Simulation summary

## RhAl (rhodium aluminide), (110) slab, approx. thickness 8 Å, Fe instead of the outermost Al
GGA-PBE results
theoretical VBM–CBM gap: 0.0 eV

## anti-ThCr2Si2-type Ce₂BiO₂
GGA-PBE results
magnetic moment per atom: 0.2 μB/atom